DFT results

According to DD-r²SCANH with spin-orbit coupling, tetragonal strontium hafnium oxide (I4/mcm) has a computed E_gap of 6.7 eV. As measured, SrHfO3 (cubic perovskite, Pm-3m) has a band gap of 6.1 eV.
According to r²SCAN+U, gamma-sodium ferrite has a computed E_gap of 3.5 eV.
At the DFT-HSE06 level, CaZn(CO3)2 (R-3) shows a computed E_gap of 6.2 eV.
According to DFT-HSE06, antifluorite Li2Te (Fm-3m) has a computed E_gap of 3.2 eV.